DFT results

| Compound | Theory | Remark | Rate constant k<sub>ex</sub>(25 °C) per path for exchange with a surface atom [s⁻¹] | Rate constant k<sub>ex</sub>(100 °C) per path for exchange with a surface atom [s⁻¹] | Rate constant k<sub>ex</sub>(250 °C) per path for exchange with a surface atom [s⁻¹] | Rate constant k<sub>ex</sub>(400 °C) per path for exchange with a surface atom [s⁻¹] |
|---|---|---|---|---|---|---|
| a single W adatom on Cu(100) under 1.5% of biaxial compression | transition-state theory on r²SCAN+rVV10 | not checked against measurements; functionals disagree on its spin; the prefactor is assumed, and may be tenfold off | 0.0063 | 5.4 | 12000 | 840000 |
| single adatom of Mo on Ru(0001) with one quarter of its top-layer sites taken by In | transition-state theory on PBEsol | not checked against measurements; the added element's arrangement is assumed; the prefactor is assumed, and may be tenfold off | 6.5e-28 | 6.3e-20 | 8.1e-11 | 9e-06 |
| Ru adatom on Mo(100) | transition-state theory on r²SCAN+rVV10 with PBEsol's prefactor | this method missed its lab check on barriers; the slab's magnetism may be an artefact; the prefactor is assumed, and may be tenfold off | 5.6e-08 | 0.00048 | 14 | 4300 |
| single adatom of Ru on Ta(110) with one quarter of its top-layer sites taken by Pt | transition-state theory on PBEsol with r²SCAN+rVV10's prefactor | not checked against measurements; the added element's arrangement is assumed; the prefactor is assumed, and may be tenfold off | 0.0016 | 1.8 | 5400 | 450000 |
| single adatom of Mo on Co(0001) with one quarter of its top-layer sites taken by Cu | transition-state theory on r²SCAN+rVV10 with RPBE's prefactor | not checked against measurements; functionals disagree on its spin; the added element's arrangement is assumed; the prefactor is assumed, and may be tenfold off | 2.2e-11 | 1.1e-06 | 0.27 | 250 |
| single Ru adatom on a coherently strained Ag bilayer on a substrate of W(110) | transition-state theory on RPBE with r²SCAN+rVV10's prefactor | not checked against measurements; a lower route may have been missed; a lower site may have been missed; the adatom is partly embedded, or the surface buckles under it; probably depends on the cell's size; the added element's arrangement is assumed; the prefactor is assumed, and may be tenfold off | 35000 | 1.4e+06 | 8.9e+07 | 8.9e+08 |